With LDA, we obtain for a neutral Al-on-As antisite defect (Al_As) (site 2 of 2) in Al4SbAs3 (P-42m, no. 111) (64-atom simulation cell, +1.5% equibiaxial strain parallel to (001)) (remark: doubtful: the moment doesn't fit the electron count, so bands are partly filled on this k-mesh) a total spin magnetic moment of the cell of 1.766 μB and a highest spin moment of any atom of 0.117 μB.
Calculations on Hg substituting for Al (Hg_Al) in Ga2AlN3 (Cmc21, no. 36) (sublattice concentration 1/4) with PBEsol (remark: doubtful: the moment doesn't fit the electron count, so bands are partly filled on this k-mesh) yield a total spin magnetic moment of the cell of 0.526 μB and a highest spin moment of any atom of 0.120 μB.
With PBEsol, we obtain for Ga substituting for C (Ga_C) (site 1 of 2) in SnC3O8 (C2, no. 5) (sublattice concentration 1/6) a total spin magnetic moment of the cell of 1 μB and a highest spin moment of any atom of 0.295 μB.
Calculations on In substituting for Sn (In_Sn) in KSn2Cl5 (I4/mcm, no. 140) (doped with 12.5% indium) with LAK yield a total spin magnetic moment of the cell of 1 μB and a highest spin moment of any atom of 0.415 μB.
Calculations on In substituting for Sn (next to 4 Ge) in Sn2Ge7Si3 (P3m1) (25% In) with LDA (remark: doubtful) yield a total spin magnetic moment of the cell of 0.067 μB and a highest spin moment of any atom of 0.012 μB.
With r2SCAN, we obtain for a neutral Bi vacancy in Na3BiO4 (P2/c) (32-atom cell) a total spin magnetic moment of the cell of 4.999 μB.
Calculations on vanadium substituting for Ti in orthorhombic BaTiO3 (sublattice concentration 1/6) with PBEsol yield a total spin magnetic moment of the cell of 1 μB and a highest spin moment of any atom of 0.534 μB.
With PBE, we obtain for a neutral vacancy on the Se sublattice (V_Se) (site 5 of 6) in HfZrSnSe6 (P3m1, no. 156) (supercell of 36 atoms) (remark: doubtful: the moment doesn't fit the electron count, so bands are partly filled on this k-mesh) a total spin magnetic moment of the cell of 1.442 μB and a highest spin moment of any atom of 0.475 μB.
With LDA, we obtain for C substituting for N (C_N) (site 3 of 4) in alpha-Si3N4 (sublattice concentration 1/16) a total spin magnetic moment of the cell of 1 μB and a highest spin moment of any atom of 0.533 μB.
Calculations on P substituting for S (P_S) (site 2 of 6) in CdZn3S3Se (Cm, no. 8) (doped with 8.33% phosphorus) with PBE+D3(BJ) (remark: doubtful) yield a total spin magnetic moment of the cell of 0.103 μB and a highest spin moment of any atom of 0.058 μB.
Calculations on a neutral C interstitial (C_i) in CuAlCr4S8 (F-43m, no. 216) (supercell of 28 atoms) with PBE yield a total spin magnetic moment of the cell of 22 μB and a highest spin moment of any atom of 2.899 μB.
Calculations on a neutral Al-on-P antisite in zinc-blende AlP (F-43m) (54-atom cell) with revPBE yield a total spin magnetic moment of the cell of 1.998 μB and a highest spin moment of any atom of 0.177 μB.